r²SCAN+U+rVV10 predicts that orthorhombic TiBr2Cl in Amm2 has a net magnetization of 0.00 μB per atom.
r²SCAN predicts that Cu2In2Sn in C2/c has a ρ × λ (worst axis) of 17.9 ×10⁻¹⁶ Ω m².
r²SCAN+rVV10 gives monoclinic KCr5Te8 in C2/m a ρ × λ (worst axis) of 220 ×10⁻¹⁶ Ω m² and a current spin polarization of 99 %.
r²SCAN predicts that Na3Yb2(BO3)3 in Amm2 has a first-neighbor distance r(B–O) of 1.35 Å, a first-neighbor distance r(Na–O) of 2.25 Å and a first-neighbor distance r(Yb–O) of 2.29 Å.
r²SCAN predicts that tetragonal Y9Mg5Ni4 in P4/mmm has a bulk modulus of 54 GPa.
r²SCAN+rVV10 gives rhombohedral CaThP2 in R-3m a modulus of elasticity in shear of 49.0 GPa, a modulus of elasticity in tension of 121 GPa, a Poisson's coefficient ν of 0.23, a mass density of 5.45 g/cm^3, an incompressibility K of 74.9 GPa and a universal anisotropy index A^U of 0.35.
r²SCAN gives orthorhombic AuF4 in Fdd2 a ⟨q_Bader⟩(Au) of 1.92 e and a ⟨q_Bader⟩(F) of -0.48 e.
r²SCAN predicts that tetragonal MgZr2Au in P4mm has a perceptual lightness L* of 82, a CIELAB red-green coordinate a* of 0.00, a b* of 3 and a CIE 1976 a,b chroma of 3.
r²SCAN+U gives monoclinic CaV2(PO4)3 in C2 a Pugh's ductility index (B/G) of 2.47, a vl of 8.31 km/s, a sound velocity vT (shear mode) of 4.26 km/s, a mean acoustic wave velocity of 4.77 km/s, a θD of 610 K and a glass limit of κ_lat of 1.7 W/(m·K).
r²SCAN gives monoclinic Mg2Rh2Zn3 in C2/m a real part of the dielectric constant at a wavelength of 633 nm of -4.5 and a dielectric loss factor ε″ at 633 nm wavelength of 18.
r²SCAN gives orthorhombic La4PtGa3 in Pmm2 an electronic density of states at the Fermi level N(EF) of 0.84 per eV per atom.
r²SCAN gives HfRuC in P-62m an imaginary part of the interband dielectric function at 3 eV of 20 and an imaginary part of the interband dielectric function at 5 eV of 15.